We ran LDA on Y-doped tetragonal (P42/nmc) HfO2 with Y on 6.25% of cation sites and compensating vacancies on 1.56% of O sites (epitaxial constraint: polar phase (001), biaxial strain -1%, orientation of lowest energy for this phase, 1 SQS, Hf30Y2O63) (remark: the same calculation in r2SCAN+rVV10 missed its lab check) and found that its energy above the polar Pca2_1 film is 28.9 meV per formula unit. We ran HSE06 on r2SCAN+rVV10 geometries on Gd-doped tetragonal (P42/nmc) Hf0.5Zr0.5O2 with Gd on 12.5% of cation sites and compensating vacancies on 3.12% of O sites (epitaxial constraint: polar phase (001), biaxial strain -2%, orientation of lowest energy for this phase, 1 SQS, Hf14Zr14Gd4O62) (remark: the same calculation in r2SCAN+rVV10 missed its lab check; the tetragonal cell is distorted, and is tetragonal only on average; nearer to cubic than to tetragonal) and found that its energy above the polar Pca2_1 film is -31.9 meV per formula unit. When monoclinic (P21/c) Hf0.5Zr0.5O2 with Ba on 6.25% of the cation sites and compensating vacancies on 3.12% of the O sites (clamped to the polar phase's (001) plane at 0% biaxial strain, in its own lowest orientation, one quasi-random Hf15Zr15Ba2O62 cell) is calculated with r2SCAN+rVV10 (remark: not checked against measurements), the energy above the polar Pca2_1 film is -10.5 meV per formula unit. When ZrO2 + 6.25 at.% Lu (cation basis), orthorhombic Pbca, antipolar, with 1.56% of O sites empty to balance the dopant charge (epitaxial constraint: polar phase (001), biaxial strain -2%, orientation of lowest energy for this phase, 1 SQS, Zr30Lu2O63) is calculated with PBEsol (remark: not checked against measurements), the energy above the polar Pca2_1 film is -36.8 meV per formula unit. We ran PBEsol on La-doped polar orthorhombic HfO2 (Pca2₁) with La on 6.25% of cation sites and charge-compensating vacancies on 1.56% of O sites (epitaxial constraint: polar phase (111), biaxial strain +1%, orientation of lowest energy for this phase, 1 SQS, Hf30La2O63) (remark: not checked against measurements) and found that its energy above the polar Pca2_1 film is 0.0 meV per formula unit. We ran PBEsol on monoclinic (P21/c) ZrO2 with Be on 3.12% of the cation sites and compensating vacancies on 1.56% of the O sites (clamped to the polar phase's (001) plane at +2% biaxial strain, in its own lowest orientation, one quasi-random Zr31BeO63 cell) (remark: not checked against measurements) and found that its energy above the polar Pca2_1 film is -88.2 meV per formula unit. We ran LDA on polar Pca2₁ orthorhombic Hf0.5Zr0.5O2 (epitaxial constraint: polar phase (011), biaxial strain 0%, orientation of lowest energy for this phase, 1 SQS, Hf16Zr16O64) (remark: not checked against measurements) and found that its energy above the polar Pca2_1 film is 0.0 meV per formula unit. We ran r²SCAN on HfO2 + 6.25 at.% Er (cation basis), orthorhombic Pbca, antipolar, with 1.56% of O sites empty to balance the dopant charge (epitaxial constraint: polar phase (111), biaxial strain +2%, orientation of lowest energy for this phase, 1 SQS, Hf30Er2O63) (remark: not checked against measurements) and found that its energy above the polar Pca2_1 film is -7.7 meV per formula unit. When the P21/c monoclinic phase of Hf0.5Zr0.5O2 with Sn dopants occupying 6.25% of cation sites (epitaxial constraint: polar phase (001), biaxial strain +2%, orientation of lowest energy for this phase, 1 SQS, Hf15Zr15Sn2O64) is calculated with HSE06 on r2SCAN+rVV10 geometries (remark: not checked against measurements), the energy above the polar Pca2_1 film is -88.2 meV per formula unit. When monoclinic (P21/c) Hf0.5Zr0.5O2 with Mg on 6.25% of the cation sites and compensating vacancies on 3.12% of the O sites (clamped to the polar phase's (111) plane at 0% biaxial strain, in its own lowest orientation, one quasi-random Hf15Zr15Mg2O62 cell) is calculated with r2SCAN+rVV10 (remark: not checked against measurements; the monoclinic phase is strongly distorted), the energy above the polar Pca2_1 film is 36.6 meV per formula unit. When undoped tetragonal HfO2 (P42/nmc) with charge-uncompensated vacancies on 3.12% of O sites (Hf32O62 supercell in its lowest-energy orientation, clamped to the -2% biaxially strained (001) plane of the polar phase) is calculated with r2SCAN+rVV10 (remark: this method missed its lab check), the energy above the polar Pca2_1 film is 66.4 meV per formula unit. We ran LDA on polar orthorhombic (Pca21) HfO2 with Sn on 6.25% of the cation sites (clamped to the polar phase's (001) plane at +2% biaxial strain, in its own lowest orientation, one quasi-random Hf30Sn2O64 cell) (remark: not checked against measurements) and found that its energy above the polar Pca2_1 film is -12.5 meV per formula unit.